Computed values

crystal, symmetry, case, method, remark, surface energy [J/m²]
Mn2PAs, Pmc2_1, "(0 1 0)-oriented surface, 11.8 Å slab", PET-OMat-S (machine-learned potential), -, 1.76
In2GaN2As, P3m1, "(11-20) surface, 3.6 Å film", PBE+D3(BJ), doubtful: it includes the strain energy of another functional's geometry, 0.66
Rh2O3, R-3c, "(0001)-oriented surface, 9.3 Å slab", DFT-PBE, -, 1.19
YPd2Sb2, P4/nmm, "(1 0 0)-oriented surface, 6.7 Å slab", DFT-PBEsol, doubtful: it includes the strain energy of another functional's geometry, 0.84
PdNiSi2, P2_1, "(0 0 1)-oriented surface, 4.6 Å slab", DFT-PBE, doubtful: it includes the strain energy of another functional's geometry, 0.67
VTaO4, I-4m2, "(1 0 0)-oriented surface, 5.8 Å slab", DFT-PBEsol, -, 1.05
Te5Se, P2, "(100) surface, 17.4 Å film", DFT-PBE, -, 0.39
TiWRu2, P4/mmm, "(1 1 0)-oriented surface, 12.5 Å slab", DFT (LDA), doubtful: it includes the strain energy of another functional's geometry, 2.87